{"formula": "two-step thermal ALD of Cu on Cu(111), with a [CuI]3 dose followed by a CH3CH2OH dose", "case": "doses: 10 Pa for 2 s then 100 Pa for 10 s, with 5 s purges", "xc": "a mean-field microkinetic model on RPBE//rev-vdW-DF2 (worse than guessing on published processes)", "remark": "this model missed its lab check; growth may be false or begin too cold, as the functionals may put it too far downhill; unlimited, CVD-like growth from an endless supply of gas", "net GPC (Cu, 300 °C) [atoms/nm²]": 0.20, "net GPC (Cu, 400 °C) [atoms/nm²]": 8.1}